Calculated properties

According to r2SCAN meta-GGA, ThP2 (space group No. 62) has a bulk modulus of 103 GPa.